First-principles data

1. indium aluminum sulfide (In3AlS6) [R3, No. 146]: HSE06 mean atomic volume 20.8 A^3/atom
2. VCu7 intermetallic [Fm-3m, No. 225]: PET-OMat-S (machine-learned potential) polycrystalline P-wave velocity 4.727 km/s, isotropic aggregate VS 2.295 km/s, Debye temperature from elastic wave velocities 332.3 K
3. ruthenium aluminum silicide (Ru2AlSi2) [P-3m1, No. 164], lattice fixed to that of Co2AlSi2: PBEsol (remark: without LO-TO splitting) highest phonon wavenumber at q = 0 (without LO–TO splitting) 546 cm-1
4. indium phosphide (InP) [P6_3/mmc, No. 194]: SCAN N(E) within ~0.4 eV of EF 0.330 states/eV per atom
5. rubidium sodium indium bromide (Rb2NaInBr4) [P2/m, No. 10]: r2SCAN (remark: without LO-TO splitting) highest phonon wavenumber at q = 0 (without LO–TO splitting) 124 cm-1
6. tantalum niobium boride (TaNbB4) [Pmmm, No. 47], SL with (m, n) = (1, 1): PBEsol mean atomic volume 9.1 A^3/atom
7. HfRhPdZn intermetallic [I-4m2, No. 119]: r2SCAN E_f -0.79 eV per atom
8. NbAsP [P4/nmm]: r2SCAN mean atomic volume 16.3 A^3/atom
9. BaIn2AgZn [I4mm]: SevenNet-l3i5 (machine-learned potential) lowest optical phonon frequency at Γ (imaginary shown as negative) 53.48 cm-1
10. Zr5Ru3 [P4/mmm]: r2SCAN a-axis lattice constant 3.279 Å, lattice parameter c 13.83 Å, mass per unit volume 8.476 g/cc, average nearest-neighbor distance ⟨dNN⟩ 2.827 Å, minimum first-shell distance around Zr 2.824 Å, distance from zirconium to the furthest atom in its first coordination sphere 3.687 Å
11. WPd3 intermetallic [I4/mmm, No. 139]: PBEsol N(E) within ~0.2 eV of EF 0.653 states/eV per atom, average vF 3.901 10⁵ m/s
12. indium gallium aluminum phosphide (InGaAlP3) [P3m1, No. 156], (0001) plane strained biaxially by +1.5%: PBEsol E_strained − E_unstrained 4.857 meV atom⁻¹, average in-plane stress (tensile positive) 2.374 GPa